First-principles data

Task: estimate the r2SCAN result for Y3ScAl8 (P3m1).
Answer: L* 80, CIE 1976 a* coordinate 1, CIE b* 1 and C* value in CIELAB color space 1

Q: What does r2SCAN give for CaAg2Au (Cmcm)?
A: The absorptive part of the interband relative permittivity at 3 eV is 3.8 and the absorptive part of the interband relative permittivity at 5 eV is 4.4.

Q: What does r2SCAN give for Sr2Pd3AlSi4 (P-4m2)?
A: The L* is 76, the CIE 1976 a* coordinate is 3, the CIE b* is 17 and the C* value in CIELAB color space is 17.

Q: What does r2SCAN+rVV10 give for Ba3Pd4Bi4 (Pmmm)?
A: The average Ba Bader charge is 1.30 e, the average Pd Bader charge is -0.61 e and the average Bi Bader charge is -0.36 e.

Q: What does r2SCAN give for ScMnFeSi2 (I-4m2)?
A: The average volume per atom is 14.3 Å³ per atom.

Task: estimate the r2SCAN result for TmCo2B2C (I4/mmm).
Answer: C11 313 GPa, C12 156 GPa, C13 131 GPa, C33 283 GPa, C44 68.8 GPa and C66 160 GPa

Q: What does r2SCAN+rVV10 give for O (Fmmm)?
A: The electric field gradient V_zz at O is 14.0 ×10²¹ V/m², the η_Q(O) is 0.02, the O NQCC (absolute value) is 8.69 MHz and the position of the highest-frequency peak in the oxygen NQR spectrum is 2.61 MHz.

Q: What does r2SCAN give for HfAsTe (Immm)?
A: The bare intraband plasma frequency ħω_p is 1.68 eV, the minimum unscreened ħω_p over polarizations is 1.31 eV, the lowest-energy plasmon is 19.08 eV, the fraction of incident sunlight absorbed by an opaque specimen is 52 %, the luminous transmittance of a 10 nm thick film is 36 % and the energy width ΔE of the hyperbolic window is 0.00 eV.

Task: estimate the r2SCAN result for Ni3Si2 (Pnma).
Answer: Ni 3d electron count per atom (filled states) 8.9, band center ε_3d − E_F of occupied Ni states -2.61 eV, Si 3p electron count per atom (filled states) 3.0 and band center ε_3p − E_F of occupied Si states -4.59 eV

Q: What does r2SCAN+rVV10 give for Na2PoCl6 (Pnnm)?
A: The ⟨V_Bader⟩(Na) is 9.1 Å^3, the ⟨V_Bader⟩(Po) is 18.5 Å^3 and the ⟨V_Bader⟩(Cl) is 34.3 Å^3.

Task: estimate the r2SCAN result for eta-Mo6Co6C.
Answer: ⟨V_Bader⟩(Mo) 14.3 Å^3, ⟨V_Bader⟩(Co) 11.0 Å^3 and ⟨V_Bader⟩(C) 9.5 Å^3

Q: What does r2SCAN+rVV10 give for TaIrS4 (Pmn2_1)?
A: The G is 26.4 GPa, the elastic modulus is 67.2 GPa, the Poisson ratio is 0.27, the volumetric mass density is 7.17 g cm⁻³, the bulk modulus is 35.1 GPa and the universal anisotropy factor A_U is 10.

Task: estimate the r2SCAN result for PaRuRh2H (P4/mmm).
Answer: formation energy from the elements -0.63 eV/atom

Q: What does r2SCAN give for TiNbSbO6 (P-1)?
A: The Nb NQCC (absolute value) is 38.7 MHz, the position of the highest-frequency peak in the niobium NQR spectrum is 6.20 MHz, the electric field gradient V_zz at Sb is -35.4 ×10²¹ V/m², the η_Q(Sb) is 0.35, the Sb NQCC (absolute value) is 465 MHz and the position of the highest-frequency peak in the antimony NQR spectrum is 136 MHz.

Task: estimate the r2SCAN+rVV10 result for PdC4N2H6Br2 (P21/c).
Answer: electron density-of-states effective mass 19 m₀, effective density of states in the conduction band at 300 K 2.1e+21 per cm³, CB1–CB2 separation 0.00 eV, hole effective mass 16 m₀, m_dh* 16 m₀ and N_v at 300 K 1.6e+21 per cm³

Task: estimate the r2SCAN result for Ti3C2S (P63/mmc).
Answer: absorptive part of the interband relative permittivity at 0.5 eV 66, absorptive part of the interband relative permittivity at 0.75 eV 49, absorptive part of the interband relative permittivity at 1 eV 31, absorptive part of the interband relative permittivity at 1.25 eV 28, absorptive part of the interband relative permittivity at 1.5 eV 22 and absorptive part of the interband relative permittivity at 2 eV 14

Q: What does r2SCAN give for Ca4In3Ge4 (C2/m)?
A: The mean interband ε″ (800–2500 nm) is 27.

Q: What does r2SCAN give for ZrF4 (I4_1/amd)?
A: The m* of holes parallel to the (001) plane is 7.8 m₀ and the m*_h,∥c is 1.2 m₀.

Task: estimate the r2SCAN result for BaPt5 (P6/mmm).
Answer: R(450 nm) 64 %, R(550 nm) 61 %, R(633 nm) 62 % and R(650 nm) 62 %

Q: What does r2SCAN give for Ti4CoNi (P4/mmm)?
A: The Ti 3d electron count per atom (filled states) is 3.0, the band center ε_3d − E_F of occupied Ti states is -1.53 eV, the Co 3d electron count per atom (filled states) is 7.8, the band center ε_3d − E_F of occupied Co states is -2.38 eV, the Ni 3d electron count per atom (filled states) is 8.8 and the band center ε_3d − E_F of occupied Ni states is -2.50 eV.

Q: What does r2SCAN give for ReP3 (Pnma)?
A: The a-axis hole mass m_h,a is 0.39 m₀, the m*_h,∥c is 0.64 m₀ and the hole effective mass along b is 0.84 m₀.

Q: What does r2SCAN give for Pd4CuBi (C2/m)?
A: The total DOS at the Fermi energy calculated with SOC is 0.41 per eV per atom.

Q: What does r2SCAN give for Sr2YRuO6 (P21/c)?
A: The bulk modulus B is 150 GPa.

Task: estimate the HSE06 result for CaPd4SnP2 (P4/mmm).
Answer: calculated energy gap including spin-orbit interaction 0.00 eV

Q: What does r2SCAN give for CaYRhAg (P4mm)?
A: The nearest-neighbour Y–Rh distance is 2.87 Å, the nearest-neighbour Ca–Rh distance is 3.09 Å and the nearest-neighbour Y–Ag distance is 3.13 Å.

Q: What does r2SCAN give for LaCo2Al9 (P6/mmm)?
A: The La 5d contribution to N(E_F) in states per eV per La atom is 0.92, the La 4f contribution to N(E_F) in states per eV per La atom is 0.093, the Co 3d contribution to N(E_F) in states per eV per Co atom is 0.50 and the Al 3p contribution to N(E_F) in states per eV per Al atom is 0.094.

Task: estimate the r2SCAN result for SrIr4Ge6 (I-42m) (remark: elastically unstable).
Answer: volumetric mass density 10.8 g cm⁻³

Task: estimate the r2SCAN+rVV10 result for Ca5Sb2Te2 (Cmce).
Answer: G 24.5 GPa, elastic modulus 60.9 GPa, Poisson ratio 0.24, volumetric mass density 4.15 g cm⁻³, bulk modulus 39.1 GPa and universal anisotropy factor A_U 0.39

Task: estimate the r2SCAN result for CuGeSbO5 (C2/c).
Answer: calculated SOC-corrected minimum direct gap 0.19 eV

Task: estimate the r2SCAN result for Y3ScPd4 (Pmmm).
Answer: Y 4d electron count per atom (filled states) 2.0, band center ε_4d − E_F of occupied Y states -2.50 eV, Sc 3d electron count per atom (filled states) 1.7, band center ε_3d − E_F of occupied Sc states -2.23 eV, Pd 4d electron count per atom (filled states) 9.3 and band center ε_4d − E_F of occupied Pd states -3.48 eV

Task: estimate the r2SCAN result for Ti2Ni2Cu (P4/mbm).
Answer: real part of the dielectric function at 633 nm 4.9 and imaginary part of the relative permittivity at 633 nm 27

Task: estimate the HSE06 result for Cu2AuSbS4 (I-42m).
Answer: calculated min. direct gap 0.31 eV, calculated energy gap including spin-orbit interaction 0.29 eV and calculated SOC-corrected minimum direct gap 0.29 eV